Task: estimate the RPBE//rev-vdW-DF2 result for the reaction Co(iPr-amd)* → Co(CH3CH(CH3)NC(CH3)NC(CH3)CH3)* + H* on Co/Si-terminated CoSi(100) (iPr-amd: N,N'-diisopropylacetamidinate) (remark: this method puts whole depositions too far uphill).
Answer: reaction energy (each species adsorbed separately) 0.17 eV

Q: What does PBEsol give for wurtzite GaN with Yb on 33.3% of the cation sites (stress-free, one quasi-random Ga32Yb16N48 cell, uniform polarization reversal through the layered hexagonal structure) (remark: the same calculation in r2SCAN+rVV10 missed its lab check; real films switch at far lower fields)?
A: The intrinsic coercive field from the path's steepest slope (forward) is 20.5 MV/cm and the intrinsic coercive field from the path's steepest slope (backward) is 20.5 MV/cm.

Task: estimate the HSE06 (partly with r2SCAN force constants) + T-matrix and Boltzmann transport result for F on O's site in wurtzite ZnO (P63mc) (charge +1, no free-carrier scattering, 1e20 defects/cm³, averaged over directions) (remark: the same calculation in r2SCAN missed its lab check on dopants that give free carriers).
Answer: lattice thermal conductivity at 300 K (with only the defect's mass change) 54.1 W/(m K)

Task: estimate the r2SCAN result for an O atom (bonded to 1 In and 2 Ga at 1.85 to 2.22 Å) in amorphous In-Ga-Zn-O (In:Ga:Zn = 1:4:1) (defect-free, quenched sample 1) (remark: such values missed their lab check; a learned potential made the glass).
Answer: quadrupole coupling C_Q of ¹⁷O 4.80 MHz and field-gradient asymmetry η 0.43

Task: estimate the r2SCAN+rVV10 result for a rutile cell of 12 TiO₂ formula units with 2 Ti replaced with Er and 1 O atom removed (lowest arrangement found, stress-free, space group Pm, the ideal rutile cell's axes a ≤ b) (remark: not checked against measurements; the rutile cell can't hold a distortion that may lower it; functionals disagree on whether it's polar; the cell is polar, so this may be a frozen ferroelectric's response; its symmetry isn't settled; undoped rutile TiO2 comes out much too soft; includes local shifts around the defects).
Answer: ionic polarization from formal charges 8.3 μC/cm²

Task: estimate the RPBE//rev-vdW-DF2 result for the reaction W(CH3NCH2)(N(CH3)2)* → W(N(CH3)2)* + CH3NCH2* on W(110).
Answer: activation barrier from the adsorbed reactant 1.14 eV

Task: estimate the ωB97M-V//ωB97X-D3(BJ) result for the dissociative attachment of a free electron to MoCl₂(OH) (gas phase, products MoCl(OH)⁻ and Cl) (remark: not checked against measurements).
Answer: thermochemical threshold energy at 0 K 2.72 eV

Task: estimate the rev-vdW-DF2 result for the reaction Ni(cyclo[C(CHCH3)CHCHCHCH])* → Ni* + cyclo[C(CHCH3)CHCHCHCH]* on Ni-terminated δ-Ni2Si(100) (axes b < a < c) (remark: this method missed its lab check).
Answer: activation barrier from the adsorbed reactant 0.96 eV

Task: estimate the r2SCAN+rVV10//rev-vdW-DF2 result for SiHCl₂* dissociation to SiCl₂* + H* at the (111) surface of iridium (remark: the same calculation in rev-vdW-DF2 missed its lab check; the saddle is mainly another motion than the bond's breaking).
Answer: activation barrier from the adsorbed reactant 0.10 eV

Q: What does harmonic transition-state theory on optB88-vdW//rev-vdW-DF2 give for *SiH₂N(C(CH₃)(NCH₃))(CH₃) → *SiHN(C(CH₃)(NCH₃))(CH₃) + *H over Ru(0001) (remark: the same calculation in rev-vdW-DF2 missed its lab check on barriers)?
A: The log10 of the backward rate constant in s⁻¹ (300 °C, per site at unit coverages) is 11.6.

Task: estimate the r2SCAN on r2SCAN+rVV10 geometries result for a C atom (in C3H8N; bonded to 3 H and N) of the adsorbed product of the step Hf(NEtMe)4 → Hf(NEtMe)3* + NEtMe* on bare (100)-oriented germanium surface with asymmetric dimers in a primitive (2×2) pattern (coverage 0.78 per nm²) (remark: the product may have lower forms).
Answer: Bader charge of C (ground state) 0.41 e, Bader charge of C (with the core hole, counting its charge) -0.73 e and adsorbate's gain of Bader electrons with the core hole (which overstates the charge transfer) 0.18

Q: What does PBE0-D3(BJ)//ωB97X-D3(BJ) give for the gas-phase dissociative electron attachment e⁻ + SiF2(NMe2) → SiF2 + NMe2⁻ (remark: not checked against measurements)?
A: The thermochemical threshold energy at 0 K is 1.72 eV.

Task: estimate the HSE06 on r2SCAN+rVV10 geometries result for the antipolar Pbca phase of ZrO₂ with Ca substituted on 3.12% of the cation sites and 1.56% of the O sites vacant for charge compensation (clamped to the polar phase's (111) plane at -1% biaxial strain, in its own lowest orientation, one quasi-random Zr31CaO63 cell) (remark: not checked against measurements).
Answer: energy relative to the polar Pca21 film -9.4 meV per formula unit

Q: What does ωB97M-V//ωB97X-D3(BJ) give for gaseous OsCp2 (name: bis(cyclopentadienyl)osmium)?
A: The change in the cation's energy on relaxing from the neutral's geometry is -0.16 eV.

Q: What does PBEsol give for P on the Si site at the (112)[11̄0] symmetric tilt grain boundary in C11b WSi₂ (one solute atom per 0.82 nm²) (remark: not checked against measurements)?
A: The Rice-Wang change in the work of separation per solute atom (negative if embrittling) (solute at its most stable site on either fracture surface) is -0.38 eV.

Q: What does one-shot HSE06 on r2SCAN+rVV10 orbitals and geometries give for a free-standing (101) film of 8 cation layers cut from polar orthorhombic (Pca21) Hf0.5Zr0.5O2 (polar axis c, Hf and Zr in alternate planes, with 1 × (O²⁻ added on the positive face and O²⁻ taken off on the negative face) per 37 Å² cell) (remark: not checked against measurements; it may have no barrier to the lower form; only metastable; the k-mesh can miss a band edge)?
A: The ionisation energy (polarization's positive face) is 7.51 eV, the ionisation energy (polarization's negative face) is 5.07 eV, the electron affinity (polarization's positive face) is 3.69 eV, the electron affinity (polarization's negative face) is 1.25 eV and the theoretical band gap (counting any surface states) is 3.82 eV.

Q: What does r2SCAN give for a regular Zn-O bond near the interface of amorphous HfO2 on amorphous In3GaZn2O8 (0.9 Å into the amorphous HfO2 from interface 1, total charge 0, reaction: among the atoms of Zn-O + HF, a step that breaks O-H and Hf-O and forms Zn-O, O-Hf and O-H) (remark: one path at one site in one model; a more direct path may be much lower; more than one step, with one saddle converged; not checked against measurements)?
A: The energy of the transition state relative to the neutral site alone and HF in the gas is 0.21 eV.

Task: estimate the PBEsol ΔSCF on r2SCAN geometries result for a B dopant on a Si site complexed with a N vacancy in sinoite (Si₂N₂O) (charge 0, atom: O with 1 B at 1.38 Å and 1 Si at 1.65 Å, 1.4 Å from the defect) (remark: such values missed their lab check).
Answer: core-level O 1s binding-energy shift (relative to the perfect crystal) 0.26 eV

Task: estimate the r2SCAN result for interstitial H near the SiO₂/Si₀.₇₅Ge₀.₂₅(110) interface, with the Si₀.₇₅Ge₀.₂₅ strained to Si (0.1 Å into the Si0.75Ge0.25 from interface 2, bonded to 2 Si at charge +1, bonded to 1 Si at charge -1, Fermi level at the VBM of Si0.75Ge0.25, against H2 molecules) (remark: one site in one model; its depth differs with its charge; not checked against measurements).
Answer: formation energy (charge +1) 0.98 eV

Q: What does B3LYP-D4/C-PCM give for the third transition state in the aqueous cleavage of the Si-Si bond of SiH2(OH)-Si(OH)3 (a cluster model of silicon) by F⁻ (3 further explicit waters, etchant at 1 mol/L, associative path; at this point: 2 H transfers)?
A: The Si-Si distance (bond to the leaving group) is 4.384 Å and the magnitude of the imaginary frequency is 1142 cm-1.

Task: estimate the r2SCAN ΔSCF on r2SCAN+rVV10 geometries result for a surface O atom (bonded to 3 Al; 2.4 Å below the surface's top heavy atom; one of 14 alike) of Al₂O₃(0001) (α phase, hydroxylated, terminal OH: 5.1 nm⁻², bridging OH: 5.1 nm⁻²).
Answer: core-level O 1s binding energy (from the vacuum level, calibrated to one measured line) 536.26 eV, core-level O 1s binding-energy shift (relative to the substrate's own line) -0.26 eV, initial-state part of the O 1s shift (relative to the substrate's own line) -0.58 eV and final-state (screening) part of the O 1s shift (relative to the substrate's own line) 0.32 eV

Q: What does PBE0-D3(BJ)/SMD//B3LYP-D4 with no outer waters give for the displacement of 2 H₂O from [Cu(H₂O)₆]²⁺(aq) by C₃H₅O₃⁻(aq) to form [Cu(C₃H₅O₃)(H₂O)₄]⁺(aq) (ligand, in any protonation state: L-lactate) (remark: the same calculation in ωB97M-V/SMD missed its lab check; the method's mean absolute error on like measurements is 8.8 log units)?
A: The log10 of the binding constant at 25 °C is 8.8.

Q: What does r2SCAN + Boltzmann transport with electron-phonon scattering give for Ti₆O (#162) (remark: this method missed its lab check)?
A: The phonon-limited resistivity at 295 K (along a) is 92.6 μΩ cm, the phonon-limited resistivity at 295 K (along c) is 41.2 μΩ cm, the phonon-limited resistivity at 295 K (from the conductivity's mean over directions) is 65.4 μΩ cm and the electron mean free path at 295 K, as ρλ over the phonon-limited resistivity is 2.82 nm.

Task: estimate the ωB97M-V/SMD//B3LYP-D4 result for the aqueous oxidation of the Si-Si bond of Si(GeH3)(SiH3)(OH)-SiH3 (a cluster model of SiGe) by HO2⁻ (3 further explicit waters, etchant at 1 mol/L, multistep oxidation) (remark: this method missed its lab check; the change with temperature is unreliable).
Answer: Gibbs energy barrier at 80 °C (largest rise from the reactants or any minimum reached first) 33.6 kJ/mol and log10 of the Eyring rate per bond in s⁻¹ (80 °C, 1 mol/L of etchant) 7.9

Task: estimate the HSE06 result for an interstitial O2 molecule in amorphous In-Zn oxide (In:Zn = 5:1) (at a site beside a void where it rests at charge 0 as a triplet O2 molecule, with O bonded to no metal, and O bonded to In at 2.46 Å, Fermi level at the conduction band minimum, against O2 gas) (remark: a learned potential made the glass; not checked against measurements, and a related check on crystals missed; without dispersion; one site in one model).
Answer: formation energy (charge 0) 1.00 eV, formation energy (charge -1) 0.46 eV and formation energy (charge -2) 0.50 eV

Q: What does transition-state theory with Eckart tunneling on r2SCAN-D4//ωB97X-D3(BJ) give for the gas-phase reaction Hf(N(CH3)2)3Cp + Si(NH2)4 → Hf(NHSi(NH2)3)(N(CH3)2)2Cp + HN(CH3)2 (second reactant: a molecular model of an amino group; surface modeled: silicon nitride) (remark: not checked against measurements; another of the model's groups binds in the highest saddle, which may lie too low; overstated, as the saddle lies below the reactants)?
A: The log10 of the rate constant in cm³ molecule⁻¹ s⁻¹ (100 °C, high-pressure limit) is -18.1, the log10 of the rate constant in cm³ molecule⁻¹ s⁻¹ (200 °C, high-pressure limit) is -17.9, the log10 of the rate constant in cm³ molecule⁻¹ s⁻¹ (300 °C, high-pressure limit) is -17.8 and the log10 of the rate constant in cm³ molecule⁻¹ s⁻¹ (400 °C, high-pressure limit) is -17.6.

Task: estimate the ωB97M-V without VV10//ωB97X-D3(BJ) result for gaseous Ru(cod) (name: (1,5-cyclooctadiene)ruthenium) (remark: not checked against measurements).
Answer: mean static electronic polarizability 18.4 Å³

Task: estimate the HSE06 ΔSCF result for an O atom (bonded to 1 Si at 1.65 Å and 2 Hf at 2.11 to 2.37 Å; 1.6 Å from the defect's centre; 0.1 Å into the amorphous SiO2 from the interface) at an O vacancy with added 2 H (charge +2; 0.1 Å into the monoclinic HfO2 from the interface) in a stack of m-HfO₂(001)/a-SiO₂ heterostructure (remark: atoms' shifts narrowly missed their lab check; one small model of the interface; includes this model's interface dipole).
Answer: core-level O 1s binding-energy shift (relative to the mean line inside the monoclinic HfO2 without the defect) 1.89 eV

Q: What does rev-vdW-DF2 give for the SiH₂Br₂/Mo(110) adsorption system (remark: this method missed its lab check; some starts fell apart, so it may be short-lived)?
A: The adsorption energy (negative if bound) is -2.72 eV and the formation energy (against HBr(g), SiH4(g) and H2(g)) is -4.24 eV.

Q: What does r2SCAN+rVV10 give for Pca2₁ ZrO₂ with 12.5% Yb on cation sites, compensated by vacancies on 3.12% of O sites (stress-free, one quasi-random Zr28Yb4O62 cell, uniform polarization reversal through the tetragonal structure) (remark: this method missed its lab check; the path passes a structure below both polar states; real films switch at far lower fields)?
A: The intrinsic coercive field from the path's steepest slope (forward) is 7.6 MV/cm and the intrinsic coercive field from the path's steepest slope (backward) is 8.4 MV/cm.

Q: What does ωB97M-V//ωB97X-D3(BJ) give for the ionizing electron–CH₃CF₃ collision in the gas phase that yields the CF₃ cation, a neutral CH₃ fragment and 2 free electrons (parent molecule: 1,1,1-trifluoroethane)?
A: The thermochemical threshold energy at 0 K is 13.34 eV.

Task: estimate the B2GP-PLYP-D3(BJ)//ωB97X-D3(BJ) result for H atom loss from gaseous CH₂FCF₂ to form C₂HF₃ (parent molecule: 1,1,2-trifluoroethyl radical) (remark: not checked against measurements).
Answer: bond dissociation energy at 0 K 1.84 eV